Computed values

reaction RuCp2* → Ru(Cp)* + (Cp)* on Ru(0001) precovered with 7.5 CO per nm², 1.59 nm² cell by rev-vdW-DF2 (remark: this method missed its lab check on clean surfaces' barriers; DFT didn't follow the whole path; the clean surface's value is doubtful) => ΔE<sub>TS</sub> relative to the clean surface (gas-phase reference for both) -0.44 eV
reaction Al(CH3)2Cl* → Al(CH3)Cl* + CH3* on Al-terminated γ-TiAl(110) precovered with 7.3 Br per nm², 1.37 nm² cell by optB88-vdW//rev-vdW-DF2 (remark: the same calculation in rev-vdW-DF2 missed its lab check on clean surfaces' barriers; the layer has a lower arrangement that the search missed; the barrier may be too high, as the path starts above the reactants' lowest state; the surface itself rearranges; may include a further rebuilding of the surface; it binds differently on the clean surface) => ΔE<sub>TS</sub> relative to the clean surface (gas-phase reference for both) 0.86 eV
reaction Ir(MeCp)(cod)* → Ir(cod)* + (MeCp)* on Ir(111) precovered with 7.4 O per nm², 1.61 nm² cell, cod: 1,5-cyclooctadiene by rev-vdW-DF2 (remark: this method missed its lab check on clean surfaces' barriers; DFT didn't follow the whole path; it binds differently on the clean surface; the clean surface's value is doubtful) => ΔE<sub>TS</sub> relative to the clean surface (gas-phase reference for both) 0.54 eV
the reaction SiH2I2* → SiHI2* + H* on Si-terminated PtSi(011) (axes b < a < c) precovered with 6.3 Cl per nm², 1.58 nm² cell by optB88-vdW//rev-vdW-DF2 (remark: the same calculation in rev-vdW-DF2 missed its lab check on clean surfaces' barriers; the surface itself rearranges; it binds differently on the clean surface) => ΔE<sub>TS</sub> relative to the clean surface (gas-phase reference for both) 1.18 eV
the reaction Mo(CH2CHCH2)Cp(CO)2* + O* → Mo(cyclo[CCHCHCHCH])(CH2CHCH2)(CO)2* + OH* on Mo(321) precovered with 10.8 O per nm², 1.67 nm² cell by r2SCAN+rVV10//rev-vdW-DF2 (remark: the same calculation in rev-vdW-DF2 missed its lab check on clean surfaces' barriers; it binds differently on the clean surface; the clean surface's cell may differ in width) => ΔE<sub>TS</sub> relative to the clean surface (gas-phase reference for both) 4.56 eV
reaction Si3H8* → SiH3SiH2* + SiH3* on Ni/Si-terminated NiSi(111) precovered with 1.9 dmap per nm², 1.54 nm² cell, dmap: 1-dimethylamino-2-propoxide by r2SCAN+rVV10//rev-vdW-DF2 (remark: the same calculation in rev-vdW-DF2 missed its lab check on clean surfaces' barriers; the layer has a lower arrangement that the search missed; getting through the layer probably has a higher barrier; only an estimate, as no saddle converged; the clean surface's cell may differ in width) => ΔE<sub>TS</sub> relative to the clean surface (gas-phase reference for both) 0.10 eV
elementary step Rh(MeNC(Me)NMe)(CO)<sub>2</sub>* → Rh(CH<sub>3</sub>NC(CH<sub>3</sub>)NCH<sub>2</sub>)(CO)<sub>2</sub>* + H* on a C<sub>2</sub>H<sub>5</sub>-precovered (5.1 nm⁻²) Rh(111) slab, 1.57 nm² cell, Me-amd: N,N'-dimethylacetamidinate by RPBE//rev-vdW-DF2 => ΔE<sub>TS</sub> relative to the clean surface (gas-phase reference for both) 3.81 eV
reaction H2* → 2 H* on Al-terminated Al3Ti(110) precovered with 21.4 H per nm², 1.4 nm² cell by RPBE//rev-vdW-DF2 (remark: the barrier may be too high, as the path starts above the reactants' lowest state; the layer rearranges into a higher form than its reference, and a lower one may exist; DFT didn't follow the whole path; the clean surface's value is doubtful; it binds differently on the clean surface) => ΔE<sub>TS</sub> relative to the clean surface (gas-phase reference for both) 1.16 eV
reaction Ti(CH3CH(CH3)O)4* → Ti(CH3CH(CH3)O)3(CH3C(CH3)O)* + H* on Si-terminated C54-TiSi2(111) precovered with 3.3 N(CH3)2 per nm², 1.82 nm² cell by RPBE//rev-vdW-DF2 (remark: it binds differently on the clean surface) => ΔE<sub>TS</sub> relative to the clean surface (gas-phase reference for both) 0.25 eV
reaction AlH3(N(CH3)3)* → AlH2(N(CH3)3)* + H* on Al-terminated θ-CuAl2(001) precovered with 1.1 hfac per nm², 1.83 nm² cell, hfac: hexafluoroacetylacetonate by r2SCAN+rVV10//rev-vdW-DF2 (remark: the same calculation in rev-vdW-DF2 missed its lab check on clean surfaces' barriers; the clean surface's cell may differ in width) => ΔE<sub>TS</sub> relative to the clean surface (gas-phase reference for both) -0.53 eV
surface RhCl(CO)<sub>2</sub> splitting into RhCl(CO) and CO, all adsorbed, on Al/Rh-terminated RhAl(110) precovered with 5.9 CH<sub>3</sub> per nm², 1.01 nm² cell by optB88-vdW//rev-vdW-DF2 (remark: the same calculation in rev-vdW-DF2 missed its lab check on clean surfaces' barriers) => ΔE<sub>TS</sub> relative to the clean surface (gas-phase reference for both) 0.82 eV
reaction SiH<sub>2</sub>Cl<sub>2</sub>* → SiH<sub>2</sub>Cl* + Cl* on Si-terminated TaSi<sub>2</sub>(10-12) precovered with 7.9 CH<sub>3</sub>O per nm², 1.53 nm² cell by RPBE//rev-vdW-DF2 (remark: the layer has a lower arrangement that the search missed; the saddle has no imaginary mode on a rigid slab; the surface itself rearranges; counts from the reactant's rearranged layer; the top may be too high, as its layer is in a higher form than the reactant's; the search may have missed a lower arrangement of the layer; may include a further rebuilding of the surface; a lower path, on which other bonds change too, may exist; the barrier may be too low, as DFT didn't follow the whole path; it binds differently on the clean surface) => ΔE<sub>TS</sub> relative to the clean surface (gas-phase reference for both) 2.15 eV
dissociation of HCN* into CN* and H* on the Si-terminated Mo<sub>3</sub>Si(110) surface precovered with 17.7 Si atoms/nm², 1.35 nm² cell by optB88-vdW//rev-vdW-DF2 (remark: the same calculation in rev-vdW-DF2 missed its lab check on clean surfaces' barriers; the surface itself rearranges; the search may have missed a lower arrangement of the layer; the clean surface was searched harder than the layer; the saddle is mainly another motion than the bond's breaking) => ΔE<sub>TS</sub> relative to the clean surface (gas-phase reference for both) 0.55 eV
the reaction AlH(CH3)2* → AlH(CH3)* + CH3* on Al/Ni-terminated NiAl(110) precovered with 2.4 dmap per nm², 1.64 nm² cell, dmap: 1-dimethylamino-2-propoxide by r2SCAN+rVV10//rev-vdW-DF2 (remark: the same calculation in rev-vdW-DF2 missed its lab check on clean surfaces' barriers; the layer has a lower arrangement that the search missed; it binds differently on the clean surface; the clean surface's cell may differ in width) => ΔE<sub>TS</sub> relative to the clean surface (gas-phase reference for both) 0.59 eV
reaction Ni(CH2CHCH2)(Cp)* → Ni(CH2CHCH)(Cp)* + H* on Ni-terminated δ-Ni2Si(100) (axes b < a < c) precovered with 5.7 CH3 per nm², 1.05 nm² cell by rev-vdW-DF2 (remark: this method missed its lab check on clean surfaces' barriers; the layer rearranges into a higher form than its reference, and a lower one may exist; it binds differently on the clean surface) => ΔE<sub>TS</sub> relative to the clean surface (gas-phase reference for both) 3.19 eV
H transfer to the surface (SiH<sub>2</sub>I<sub>2</sub>* → SiHI<sub>2</sub>* + H*) on the Si-terminated (112) slab of tetragonal WSi<sub>2</sub> with a preadsorbed I layer of 5.6 atoms nm⁻², 1.24 nm² cell by RPBE//rev-vdW-DF2 (remark: the layer has a lower arrangement that the search missed; the barrier may be too high, as the path starts above the reactants' lowest state; the surface itself rearranges; the layer rearranges into a higher form than its reference, and a lower one may exist; may include a further rebuilding of the surface; a lower path, on which other bonds change too, may exist; it binds differently on the clean surface) => ΔE<sub>TS</sub> relative to the clean surface (gas-phase reference for both) 3.32 eV